SOGGA run on niobium diarsenide (C2/m, monoclinic), -3% biaxial strain in the (100) plane finished: energy relative to the unstrained cell = 28.44 meV/atom, mean in-plane stress, positive in tension = -8.905 GPa
PBEsol run on MnRh2SO8 (P2/m, monoclinic) (remark: doubtful) finished: formation energy = -1.00 eV per atom
r2SCAN run on ZnS (P63mc) finished: mean electron effective mass = 0.19 electron masses [expt.: ZnS (hexagonal (C6v)): electron mass = 0.28 m_e (single crystal)]
r2SCAN+D3(BJ)-ATM+SOC run on Al5N3As2 (C2, monoclinic) finished: formation energy = -0.96 eV per atom
PET-OMAD-S+D3(BJ) (machine-learned potential) run on CF4 (C2/c) (remark: without LO-TO splitting) finished: highest zone-center phonon frequency = 1248 cm⁻¹
rSCAN run on MnN2Se2 (P-3m1, trigonal) finished: computed band gap = 0.00 eV
r2SCAN run on Pb4GeS2Se3 (R-3m, rhombohedral), -0.5% biaxial strain in the (11-20) plane finished: volume = 26.7 Å³ per atom
HSE06 run on CsRb3Pd2H8 (P-4, tetragonal), at 2 GPa finished: lattice constant a = 5.784 Å, lattice constant c = 8.302 Å, density = 3.648 g/cm³, mean distance to the nearest neighbour = 2.002 Å, shortest distance from Cs to its first shell of neighbours = 2.934 Å, longest distance from Cs to its first shell of neighbours = 3.044 Å
HSE06 run on HfTi2Ga4 (Immm, orthorhombic) finished: formation energy = -0.45 eV per atom
PET-MAD-S 1.6 (machine-learned potential) run on NiAgCuAl (Pmmm, orthorhombic), +3% biaxial strain in the (001) plane, other dimensions held finished: energy relative to the unstrained cell = 20.95 meV/atom, mean in-plane stress, positive in tension = 7.949 GPa
rVV10 run on C2I4O2Pt2 (C2/c) (remark: doubtful) finished: hole mass (harmonic mean over directions) = 1.997 m_e
PBEsol run on MnGeTe4 (C2/m) finished: net magnetic moment = 0.41 μB per atom
AM05 run on Sr2AgBi (P4/mmm, tetragonal), started as P4/mmm (form 2) finished: computed band gap = 0.00 eV
r2SCAN run on Y4LaSb5 (I4/m) finished: volume = 31.0 Å³ per atom
Tersoff (force field) run on ordered Ge0.875Si0.125 (P-4m2, tetragonal), +2% uniaxial strain along [100] finished: volume = 22.6 Å³ per atom
PBEsol run on IrAuS4 (P2/m, monoclinic), +2.25% biaxial strain in the (001) plane finished: volume = 18.9 Å³ per atom
r2SCAN run on Lu3NiGa2Zn3 (P-62m, hexagonal) finished: computed band gap = 0.00 eV
HSE06 run on Au2HgSnS2Te2 (Fmm2, orthorhombic) finished: computed smallest direct gap = 0.247 eV
MS1 run on Sc6Bi2SbTe3 (C2/m, monoclinic), -3% biaxial strain in the (001) plane finished: density of states within about 0.4 eV of the Fermi level = 0.505 states/eV per atom
r2SCAN run on YbFe2Ge2 (I4/mmm, tetragonal), spins ferromagnetic finished: formation energy = -0.38 eV per atom
rMS-RPBEl run on marcasite-type nickel diselenide finished: density of states within about 0.2 eV of the Fermi level = 0.581 states/eV per atom
AM05+U+SOC run on Na5CoSeO2 (P4/mmm, tetragonal) finished: net magnetic moment = 0.22 μB per atom
r2SCAN-L run on CoRu2Sb (Fm-3m) finished: formation energy = 0.09 eV per atom
optB86b-vdW run on SrPd2Pb2 (P4/nmm, tetragonal) (remark: doubtful: it includes the strain energy of another functional's geometry) finished: formation energy = -0.48 eV per atom
HSE06 run on SnSe (P63/mmc) (remark: doubtful: it includes the strain energy of another functional's geometry) finished: energy relative to the I4/mmm structure = 50.82 meV/atom
r2SCAN run on RhCo3C (Pm-3m, cubic), on the lattice of RhCo3N finished: net magnetic moment = 1.30 μB per atom
PBEsol run on Ti2Fe2RhPdAl2 (P-4m2, tetragonal) finished: formation energy = -0.68 eV per atom
PBEsol run on CaGaGe (P63/mmc, hexagonal) finished: density of states within about 0.4 eV of the Fermi level = 0.225 states/eV per atom
r2SCAN run on CsTaBr3 (P63/mmc) finished: density = 5.747 g/cm³, mean distance to the nearest neighbour = 2.903 Å, lattice constant a = 8.252 Å, lattice constant c = 5.424 Å, mean distance from the Br site to its 2 nearest neighbours = 2.728 Å
PBEsol run on LaTa2Fe3 (P4/mmm, tetragonal), spins alternating (110) planes finished: density = 11.86 g/cm³, mean distance to the nearest neighbour = 2.611 Å
r2SCAN run on magnesium metagermanate (R3, rhombohedral), -2.4% biaxial strain in the (0001) plane finished: energy relative to the unstrained cell = 16.61 meV/atom, mean in-plane stress, positive in tension = -11.61 GPa
PET-OMat-S (machine-learned potential) run on HgZn3S3Te (R3m, rhombohedral) finished: shear modulus (Hill average) = 20.68 GPa, Young's modulus (Hill average) = 55.01 GPa, elastic constant C11 = 80.21 GPa, elastic constant C12 = 35.26 GPa, elastic constant C13 = 37.58 GPa, elastic constant C33 = 111.1 GPa